Computed values

monoclinic CdClI [P21/m]; r2SCAN+D3(BJ)+SOC; enthalpy of formation -1.16 eV atom⁻¹
Ti5VPb2O [Cm]; PBEsol; enthalpy of formation -0.69 eV atom⁻¹
BiSbAs2Se2 [C2/m]; LDA (remark: doubtful: it includes the strain energy of another functional's geometry); enthalpy of formation -0.09 eV atom⁻¹
orthorhombic Al4InP2Sb3 [Imm2]; PBEsol; enthalpy of formation -0.21 eV atom⁻¹
monoclinic MgRuO4 [P2/c]; optB86b-vdW (remark: doubtful: it includes the strain energy of another functional's geometry); enthalpy of formation -1.66 eV atom⁻¹
tetragonal NiOsAl4B4 [P4/m]; PET-OMat-S (machine-learned potential); enthalpy of formation -0.20 eV atom⁻¹
orthorhombic LiCd2GaSe2S2 [Fmm2]; PBEsol; enthalpy of formation -0.78 eV atom⁻¹
rhombohedral Ti2TaMo2 [R-3m]; r2SCAN+SOC; enthalpy of formation -0.14 eV atom⁻¹
6H-Ba4Ta2O9 [P63/m]; BEEF-vdW; enthalpy of formation -3.07 eV atom⁻¹
Ca3Ag2 [P4/mbm]; PBEsol; enthalpy of formation -0.27 eV atom⁻¹
rhombohedral AuBi2As [R3m]; OFR2 (remark: doubtful: it includes the strain energy of another functional's geometry); enthalpy of formation 0.06 eV atom⁻¹
tetragonal Ag2AuNTe4 [P-421m]; r2SCAN; enthalpy of formation 0.36 eV atom⁻¹
monoclinic copper germanium sulfide; TM (remark: doubtful: it includes the strain energy of another functional's geometry); enthalpy of formation -0.30 eV atom⁻¹; vs expt.: formation enthalpy -226 kJ/mol (298 K, EMF)
CoSbS [P21/c]; HSE06 (remark: doubtful: it includes the strain energy of another functional's geometry); enthalpy of formation -0.37 eV atom⁻¹
orthorhombic Ag2Se (silver selenide) [Pnma]; PET-OMAD-S (machine-learned potential); enthalpy of formation -0.03 eV atom⁻¹; vs expt.: Ag2Se (P212121): formation enthalpy -37.67 kJ/mol
tetragonal Al2PSb [I-42d]; LDA (remark: doubtful: it includes the strain energy of another functional's geometry); enthalpy of formation -0.35 eV atom⁻¹
orthorhombic Zr2IrPtSi2 [Pmn21]; r2SCAN+SOC (remark: doubtful: it includes the strain energy of another functional's geometry); enthalpy of formation -1.21 eV atom⁻¹
trigonal ZnBi2O6 [P-31m]; r2SCAN+D3(BJ); enthalpy of formation -0.98 eV atom⁻¹
monoclinic VPtSe4 [C2/m]; r2SCAN+D3(BJ); enthalpy of formation -0.59 eV atom⁻¹
CrRh [Cmmm]; r2SCAN+rVV10; enthalpy of formation 0.07 eV atom⁻¹
monoclinic Zr6Al2GaN3 [C2/m]; PET-OMat-S (machine-learned potential); enthalpy of formation -1.11 eV atom⁻¹
Cs2VCl4Br2 [I4/mmm]; MACE-MPA-0 (machine-learned potential); enthalpy of formation -1.64 eV atom⁻¹
Hf3S2SeTe3 [Cm], sheet, 1 layer; rev-vdW-DF2 (remark: doubtful: it includes the strain energy of another functional's geometry); enthalpy of formation -1.16 eV atom⁻¹
tetragonal Y2RhAl4Ge2 [I4/mmm]; LDA (remark: doubtful: it includes the strain energy of another functional's geometry); enthalpy of formation -0.81 eV atom⁻¹